Simulation summary

Task: estimate the optB88-vdW//rev-vdW-DF2 result for CH3CH2CH on a C54 TiSi2(131) surface terminated by both Si and Ti atoms (indexed with a < b < c) (remark: the same calculation in rev-vdW-DF2 missed its lab check).
Answer: formation energy referenced to gas-phase CH4 and H2 1.28 eV

Task: estimate the HISS result for a substitutional chlorine impurity (Cl_O) in low-density (5.53 g cm⁻³) amorphous InGaZnO4 (at an O site originally bonded to Zn at 2.07 Å, In at 2.09 Å, In at 2.15 Å, Zn at 2.17 Å, Fermi level at the conduction band minimum, against ½Cl2 and ½O2) (remark: a learned potential made the glass; not checked against measurements; one site in one model).
Answer: defect formation energy E^f[X^q] for q = +1 2.11 eV and defect formation energy E^f[X^q] for q = -1 2.67 eV

Q: What does optB88-vdW//rev-vdW-DF2 give for Co(CO)(NO)* on Si-terminated CoSi2(111) (remark: the same calculation in rev-vdW-DF2 missed its lab check)?
A: The formation energy with Co(s), CH4(g), H2O(g), NH3(g) and H2(g) as reference species is 2.90 eV.

Task: estimate the rev-vdW-DF2 result for Co(PF2)(PF3)2 adsorbed on Al/Co-terminated CoAl(110) (remark: this method missed its lab check; the program warned about an electronic state).
Answer: reaction energy to form it from solid cobalt and gaseous HF, PH3 and H2 -7.54 eV

Task: estimate the r²SCAN+rVV10//rev-vdW-DF2 result for adsorbed Ti(HI)(NH)I2 on N/Ti-terminated TiN(100) (remark: the same calculation in rev-vdW-DF2 missed its lab check; some starts fell apart, so it may be short-lived).
Answer: reaction energy to form it from solid titanium and gaseous HI, NH3 and H2 -6.15 eV

Task: estimate the RPBE//rev-vdW-DF2 result for CH3CH2O* on Mo(110) (remark: the same calculation in rev-vdW-DF2 missed its lab check).
Answer: formation energy w.r.t. CH4(g) + H2O(g) + H2(g) 0.97 eV

Q: What does r²SCAN+rVV10//rev-vdW-DF2 give for CH3CH(CH3)O adsorbed on Ru(0001) (remark: the same calculation in rev-vdW-DF2 missed its lab check)?
A: The formation energy w.r.t. CH4(g) + H2O(g) + H2(g) is 1.11 eV.

Task: estimate the optB88-vdW//rev-vdW-DF2 result for CHCHCCH* on Rh(211) (remark: the same calculation in rev-vdW-DF2 missed its lab check).
Answer: formation energy referenced to gas-phase CH4 and H2 3.68 eV

Q: What does HISS give for interstitial Cl in amorphous In-Ga-Zn oxide (In:Ga:Zn = 1:1:4) (at a site where it rests at charge -1 as a chloride ion, with Cl bonded to Zn at 2.42 Å, In at 2.60 Å, Zn at 2.71 Å, Fermi level at the conduction band minimum, against ½Cl2) (remark: a learned potential made the glass; not checked against measurements; one site in one model)?
A: The defect formation energy E^f[X^q] for q = -1 is -1.93 eV.

Q: What does DD-PBE0 give for interstitial oxygen in amorphous indium gallium zinc oxide (In:Ga:Zn = 3:1:2) (at a site where it rests at charge 0 as a peroxide ion, with O bonded to Zn at 2.02 Å, and O bonded to Zn at 1.93 Å, Ga at 1.98 Å, In at 2.39 Å, Fermi level at the conduction band minimum, against ½O2) (remark: a learned potential made the glass; not checked against measurements, and a related check on crystals missed; a single hole may be bound too weakly; one site in one model)?
A: The defect formation energy E^f[X^q] for q = -1 is 0.45 eV.

Task: estimate the DD-PBE0 result for the N2 interstitial in amorphous In-Zn oxide with a cation ratio of In:Zn = 1:3 (void-adjacent site where it sits as molecular N2 in charge state 0, neither N bonded to a metal, EF at the CBM, relative to N2 gas) (remark: a learned potential made the glass; not checked against measurements; without dispersion; one site in one model).
Answer: defect formation energy E^f[X^q] for q = 0 1.97 eV

Q: What does optB88-vdW//rev-vdW-DF2 give for atomic O adsorbed on Si-terminated MnP-type RhSi(011) (axes b < a < c) (remark: the same calculation in rev-vdW-DF2 missed its lab check)?
A: The formation energy referenced to gas-phase H2O and H2 is 0.01 eV.

Q: What does rev-vdW-DF2 give for Al(CH3)2 adsorbed at the Al-terminated γ-TiAl(110) surface (remark: this method missed its lab check; some starts fell apart, so it may be short-lived)?
A: The formation energy E_f with respect to solid aluminum and gaseous CH4 and H2 is 0.55 eV.

Task: estimate the DFT-HSE06 result for V_Si near the interface of Si0.75Ge0.25 grown pseudomorphically on Si(001) (2.1 Å into the Si0.75Ge0.25 from interface 1, at a site bonded to 4 Si, Fermi level at the VBM of Si0.75Ge0.25, against Si) (remark: one site in one model; a nearby site is lower; a lower state of another sort isn't counted; not checked against measurements).
Answer: E^f (q = +2) 4.41 eV, E^f (q = +1) 4.17 eV and E^f (q = 0) 3.96 eV

Q: What does DFT-HSE06 give for a single water molecule incorporated molecularly or as two hydroxyl groups in amorphous indium gallium zinc oxide (In:Ga:Zn = 4:2:3) (at a site beside a void where it rests at charge 0 as two hydroxyls, with O bonded to In at 2.21 Å, In at 2.24 Å, Zn at 2.44 Å, and O bonded to In at 2.17 Å, In at 2.21 Å, Fermi level at the conduction band minimum, against water vapour) (remark: a learned potential made the glass; not checked against measurements, and a related check on crystals missed; without dispersion; one site in one model)?
A: The defect formation energy E^f[X^q] for q = 0 is -1.01 eV.

Task: estimate the r²SCAN+rVV10//rev-vdW-DF2 result for CHNH2* on Ir(111) (remark: the same calculation in rev-vdW-DF2 missed its lab check).
Answer: formation energy w.r.t. CH4(g) + NH3(g) + H2(g) 0.19 eV

Q: What does HISS give for Cl on O's site in amorphous In-Ga oxide (In:Ga = 3:1) (at an O site originally bonded to Ga at 1.89 Å, Ga at 1.98 Å, In at 2.15 Å, In at 2.45 Å, Fermi level at the conduction band minimum, against ½Cl2 and ½O2) (remark: a learned potential made the glass; not checked against measurements; one site in one model)?
A: The defect formation energy E^f[X^q] for q = +1 is 2.63 eV.

Q: What does RPBE//rev-vdW-DF2 give for N(CH3)2* on Si-terminated NiSi2(111) (remark: the same calculation in rev-vdW-DF2 missed its lab check)?
A: The formation energy w.r.t. CH4(g) + NH3(g) + H2(g) is 1.89 eV.

Task: estimate the DFT-r2SCAN result for fluorine incorporated in place of oxygen in an amorphous In-Zn-O network (In-to-Zn ratio of 5 to 1) (O site, d(O–Zn) = 1.97, 2.01 Å and d(O–In) = 2.16, 2.18 Å in the defect-free cell, EF = E_CBM, chemical potentials from ½F2 and ½O2) (remark: a learned potential made the glass; not checked against measurements; one site in one model; in a larger cell the conduction band may take its electrons).
Answer: defect formation energy E^f[X^q] for q = -1 1.33 eV

Task: estimate the DFT-r2SCAN result for an O vacancy near the interface of SiO2 on Si0.5Ge0.5(001) strained to Si (5.6 Å into the amorphous SiO2 from interface 2, at a site bonded to 2 Si, Fermi level at the VBM of Si0.5Ge0.5, against O2 molecules) (remark: one site in one model; not checked against measurements).
Answer: E^f (q = 0) 5.86 eV

Task: estimate the RPBE//rev-vdW-DF2 result for OH adsorbed on Co(0001) (remark: the same calculation in rev-vdW-DF2 missed its lab check).
Answer: formation energy referenced to gas-phase H2O and H2 -0.05 eV

Task: estimate the r²SCAN+rVV10//rev-vdW-DF2 result for adsorbed CH3C(CH2)NCCH on Co/Si-terminated CoSi(100) (remark: the same calculation in rev-vdW-DF2 missed its lab check; the slab's lower magnetic state isn't used).
Answer: formation energy w.r.t. CH4(g) + NH3(g) + H2(g) 6.12 eV

Task: estimate the HSE06 (relaxed in HSE06) result for amorphous indium gallium oxide (In:Ga = 1:5 in atomic ratio) with interstitial hydrogen (mean across sites, EF at CBM, reservoir ½H2) (remark: a learned potential made the glass; not checked against measurements; some of its traps are shallow in r2SCAN, and may ionise in a larger cell).
Answer: defect formation energy E^f[X^q] for q = -1 0.49 eV

Q: What does HISS give for interstitial oxygen in amorphous indium gallium zinc oxide (In:Ga:Zn = 2:1:2) (mean across sites, EF at CBM, reservoir ½O2) (remark: a learned potential made the glass; not checked against measurements, and a related check on crystals missed)?
A: The defect formation energy E^f[X^q] for q = 0 is 0.79 eV and the defect formation energy E^f[X^q] for q = -2 is -1.48 eV.

Q: What does r²SCAN+rVV10//rev-vdW-DF2 give for NH2* on the Si-terminated hexagonal MoSi2(10-11) surface (remark: the same calculation in rev-vdW-DF2 missed its lab check)?
A: The formation energy referenced to gas-phase NH3 and H2 is -1.40 eV.

Task: estimate the DFT-HSE06 result for nitrogen incorporated in place of oxygen in an amorphous oxide of In, Ga and Zn in the atomic ratio 2:1:1 (on a threefold O site with Ga (1.83, 1.88 Å) and In (2.12 Å) neighbors in the defect-free host, Fermi energy at the conduction band edge, with respect to ½N2 and ½O2) (remark: a learned potential made the glass; not checked against measurements, and a related check on crystals missed; one site in one model).
Answer: defect formation energy E^f[X^q] for q = +1 5.25 eV and defect formation energy E^f[X^q] for q = -1 3.94 eV

Task: estimate the r²SCAN+rVV10//rev-vdW-DF2 result for SiHF2 adsorbed on Si-terminated tetragonal WSi2(112) (remark: the same calculation in rev-vdW-DF2 missed its lab check).
Answer: formation energy w.r.t. HF(g) + SiH4(g) + H2(g) -3.47 eV

Q: What does HSE06 (relaxed in HSE06) give for one added water molecule (whole or as two hydroxyls) in amorphous In-Ga-Zn oxide (In:Ga:Zn = 1:3:2) (at a site beside a void where it rests at charge 0 as two hydroxyls, with O bonded to Ga at 1.89 Å, Zn at 2.00 Å, Zn at 2.28 Å, and O bonded to Ga at 1.94 Å, Zn at 1.99 Å, Fermi level at the conduction band minimum, against water vapour) (remark: a learned potential made the glass; not checked against measurements, and a related check on crystals missed; without dispersion; one site in one model)?
A: The defect formation energy E^f[X^q] for q = 0 is -1.08 eV.

Q: What does RPBE//rev-vdW-DF2 give for Me-amd adsorbed on Al/Ni-terminated NiAl(110) (Me-amd: N,N'-dimethylacetamidinate) (remark: the same calculation in rev-vdW-DF2 missed its lab check)?
A: The formation energy w.r.t. CH4(g) + NH3(g) + H2(g) is 5.06 eV.

Task: estimate the DD-PBE0 result for an intact O2 molecule in the interstitial space of amorphous In–Ga–Zn oxide (In/Ga/Zn = 4/1/1) (void-adjacent site average, EF = E_CBM, vs. O2(g)) (remark: a learned potential made the glass; not checked against measurements, and a related check on crystals missed; without dispersion).
Answer: defect formation energy E^f[X^q] for q = 0 1.09 eV, defect formation energy E^f[X^q] for q = -1 0.19 eV and defect formation energy E^f[X^q] for q = -2 -0.48 eV

Task: estimate the r²SCAN+rVV10//rev-vdW-DF2 result for PF adsorbed on Si-terminated PtSi(011) (axes b < a < c) (remark: the same calculation in rev-vdW-DF2 missed its lab check).
Answer: formation energy w.r.t. HF(g) + PH3(g) + H2(g) -0.75 eV

Task: estimate the DFT-HSE06 result for fluorine incorporated in place of oxygen in an amorphous oxide of In, Ga and Zn in the atomic ratio 1:4:1 (on a threefold O site with Ga (1.83, 1.87 Å) and In (2.25 Å) neighbors in the defect-free host, Fermi energy at the conduction band edge, with respect to ½F2 and ½O2) (remark: a learned potential made the glass; not checked against measurements; one site in one model).
Answer: defect formation energy E^f[X^q] for q = +1 -0.22 eV and defect formation energy E^f[X^q] for q = -1 1.02 eV